Calculated properties

orthorhombic silicon diphosphide in Pbam; r²SCAN + spin-orbit coupling; spin-splitting energy ΔE (VB) 0.00 meV; coefficient α of the SOC-induced valence-band spin splitting 0.00 eV Å; CB spin splitting 0.00 meV; conduction-band spin-splitting coefficient α 0.00 eV Å
MgH2Se2O8 in P21/c; r²SCAN + spin-orbit coupling; spin-splitting energy ΔE (VB) 0.00 meV; coefficient α of the SOC-induced valence-band spin splitting 0.00 eV Å; CB spin splitting 0.00 meV; conduction-band spin-splitting coefficient α 0.00 eV Å
Cs8Ta6O19 (caesium hexatantalate) in I4/m; r²SCAN + spin-orbit coupling; spin-splitting energy ΔE (VB) 0.00 meV; coefficient α of the SOC-induced valence-band spin splitting 0.00 eV Å; CB spin splitting 0.00 meV; conduction-band spin-splitting coefficient α 0.00 eV Å
C6H4BrNO3 in P21/c; r²SCAN + spin-orbit coupling; spin-splitting energy ΔE (VB) 0.00 meV; coefficient α of the SOC-induced valence-band spin splitting 0.00 eV Å; CB spin splitting 0.00 meV; conduction-band spin-splitting coefficient α 0.00 eV Å
Na3(SeO4)F in P-43m; r²SCAN + spin-orbit coupling; spin-splitting energy ΔE (VB) 0.00 meV; CB spin splitting 0.00 meV
Li3As11 in Cm; r²SCAN + spin-orbit coupling; spin-splitting energy ΔE (VB) 0.00 meV; coefficient α of the SOC-induced valence-band spin splitting 0.10 eV Å; CB spin splitting 0.00 meV; conduction-band spin-splitting coefficient α 0.10 eV Å
TlPaOBr4 in C2/m; r²SCAN + spin-orbit coupling; spin-splitting energy ΔE (VB) 0.00 meV; coefficient α of the SOC-induced valence-band spin splitting 0.00 eV Å; CB spin splitting 0.00 meV; conduction-band spin-splitting coefficient α 0.00 eV Å
Li3TeS3Br in R3m; r²SCAN + spin-orbit coupling; spin-splitting energy ΔE (VB) 27 meV; CB spin splitting 12 meV
Ba7H12I2 in P-6; r²SCAN + spin-orbit coupling; spin-splitting energy ΔE (VB) 0.00 meV; CB spin splitting 3 meV
AgVF6 in C2/m; r²SCAN + spin-orbit coupling; spin-splitting energy ΔE (VB) 0.00 meV; coefficient α of the SOC-induced valence-band spin splitting 0.00 eV Å; CB spin splitting 0.00 meV; conduction-band spin-splitting coefficient α 0.00 eV Å
Ca2BiF in P21/c; r²SCAN + spin-orbit coupling; spin-splitting energy ΔE (VB) 0.00 meV; coefficient α of the SOC-induced valence-band spin splitting 0.00 eV Å; CB spin splitting 0.00 meV; conduction-band spin-splitting coefficient α 0.00 eV Å
cubic trilithium bismuthide; r²SCAN + spin-orbit coupling; spin-splitting energy ΔE (VB) 0.00 meV; coefficient α of the SOC-induced valence-band spin splitting 0.00 eV Å; CB spin splitting 0.00 meV; conduction-band spin-splitting coefficient α 0.00 eV Å
Fr2ScF5 in P4/mmm; r²SCAN + spin-orbit coupling; spin-splitting energy ΔE (VB) 0.00 meV; coefficient α of the SOC-induced valence-band spin splitting 0.00 eV Å; CB spin splitting 0.00 meV; conduction-band spin-splitting coefficient α 0.00 eV Å
KSbOSe in Cc; r²SCAN + spin-orbit coupling; spin-splitting energy ΔE (VB) 140 meV; CB spin splitting 0.00 meV; conduction-band spin-splitting coefficient α 0.19 eV Å
C7H6N6O2 in P-1; r²SCAN + spin-orbit coupling; spin-splitting energy ΔE (VB) 0.00 meV; coefficient α of the SOC-induced valence-band spin splitting 0.00 eV Å; CB spin splitting 0.00 meV; conduction-band spin-splitting coefficient α 0.00 eV Å
PbYbBr4 in P2/m; r²SCAN + spin-orbit coupling; spin-splitting energy ΔE (VB) 0.00 meV; coefficient α of the SOC-induced valence-band spin splitting 0.00 eV Å; CB spin splitting 0.00 meV; conduction-band spin-splitting coefficient α 0.00 eV Å
Ba2PN3 in Cmcm; r²SCAN + spin-orbit coupling; spin-splitting energy ΔE (VB) 0.00 meV; coefficient α of the SOC-induced valence-band spin splitting 0.00 eV Å; CB spin splitting 0.00 meV; conduction-band spin-splitting coefficient α 0.00 eV Å
C10H10ClNO3 in P21; r²SCAN + spin-orbit coupling; spin-splitting energy ΔE (VB) 0.00 meV; CB spin splitting 1 meV
LaMoN3 in C2/c; r²SCAN + spin-orbit coupling; spin-splitting energy ΔE (VB) 0.00 meV; coefficient α of the SOC-induced valence-band spin splitting 0.00 eV Å; CB spin splitting 0.00 meV; conduction-band spin-splitting coefficient α 0.00 eV Å
RbBiClF3 in C2/m; r²SCAN + spin-orbit coupling; spin-splitting energy ΔE (VB) 0.00 meV; coefficient α of the SOC-induced valence-band spin splitting 0.00 eV Å; CB spin splitting 0.00 meV; conduction-band spin-splitting coefficient α 0.00 eV Å
CaHfO3 in P4/mbm; r²SCAN + spin-orbit coupling; spin-splitting energy ΔE (VB) 0.00 meV; coefficient α of the SOC-induced valence-band spin splitting 0.00 eV Å; CB spin splitting 0.00 meV; conduction-band spin-splitting coefficient α 0.00 eV Å
RbNaCeO3 in P21/m; r²SCAN + spin-orbit coupling; spin-splitting energy ΔE (VB) 0.00 meV; coefficient α of the SOC-induced valence-band spin splitting 0.00 eV Å; CB spin splitting 0.00 meV; conduction-band spin-splitting coefficient α 0.00 eV Å
Li4Br3F in Pmn21; r²SCAN + spin-orbit coupling; spin-splitting energy ΔE (VB) 8 meV; coefficient α of the SOC-induced valence-band spin splitting 0.12 eV Å; CB spin splitting 0.00 meV
Cs2BaV2O7 in R-3m; r²SCAN + spin-orbit coupling; spin-splitting energy ΔE (VB) 0.00 meV; coefficient α of the SOC-induced valence-band spin splitting 0.00 eV Å; CB spin splitting 0.00 meV; conduction-band spin-splitting coefficient α 0.00 eV Å
Cs3Al2H9 in P63/mmc; r²SCAN + spin-orbit coupling; spin-splitting energy ΔE (VB) 0.00 meV; coefficient α of the SOC-induced valence-band spin splitting 0.00 eV Å; CB spin splitting 0.00 meV; conduction-band spin-splitting coefficient α 0.00 eV Å
apatite-type Sr5(PO4)3Br; r²SCAN + spin-orbit coupling; spin-splitting energy ΔE (VB) 0.00 meV; coefficient α of the SOC-induced valence-band spin splitting 0.00 eV Å; CB spin splitting 0.00 meV; conduction-band spin-splitting coefficient α 0.00 eV Å
C13H11ClF2N2O3 in P-1; r²SCAN + spin-orbit coupling; spin-splitting energy ΔE (VB) 0.00 meV; coefficient α of the SOC-induced valence-band spin splitting 0.00 eV Å; CB spin splitting 0.00 meV; conduction-band spin-splitting coefficient α 0.00 eV Å
La5O4(TeO3)2Br3 in C2/m; r²SCAN + spin-orbit coupling; spin-splitting energy ΔE (VB) 0.00 meV; coefficient α of the SOC-induced valence-band spin splitting 0.00 eV Å; CB spin splitting 0.00 meV; conduction-band spin-splitting coefficient α 0.00 eV Å
SnGe4O9 in C2; r²SCAN + spin-orbit coupling; spin-splitting energy ΔE (VB) 5 meV; CB spin splitting 49 meV
BaSc4Si5O17 in P21/m; r²SCAN + spin-orbit coupling; spin-splitting energy ΔE (VB) 0.00 meV; coefficient α of the SOC-induced valence-band spin splitting 0.00 eV Å; CB spin splitting 0.00 meV; conduction-band spin-splitting coefficient α 0.00 eV Å
Na3MgIn3Br8 in R-3m; r²SCAN + spin-orbit coupling; spin-splitting energy ΔE (VB) 0.00 meV; coefficient α of the SOC-induced valence-band spin splitting 0.00 eV Å; CB spin splitting 0.00 meV; conduction-band spin-splitting coefficient α 0.00 eV Å
Cs2H2Cl3F in Fmm2; r²SCAN + spin-orbit coupling; spin-splitting energy ΔE (VB) 0.00 meV; CB spin splitting 0.00 meV